Calculated properties

LDA run on anatase-phase TiO₂ with 2 Ga substituted for Ti and 1 O atom removed in a cell of 24 formula units, lowest arrangement found, stress-free, space group Pm, the ideal anatase cell's axes a ≤ b (remark: not checked against measurements; an anion lies between two sites, so this means little; includes local shifts around the defects) finished: mean polar displacement of Ti along a = 0.000 Å, mean polar displacement of Ti along b = 0.025 Å, mean polar displacement of Ti along c = 0.017 Å, ionic polarization from formal charges = 5.6 μC/cm²
GGA-PBEsol run on perovskite (BaTiO₃)_8 containing 4 Ba-site Bi and 4 Ti-site Sc, one quasi-random cell, stress-free, space group Cc, pseudocubic axes a ≤ b ≤ c (remark: not checked against measurements; includes local shifts around the defects) finished: mean polar displacement of Ti along a = 0.055 Å, mean polar displacement of Ti along b = 0.055 Å, mean polar displacement of Ti along c = 0.306 Å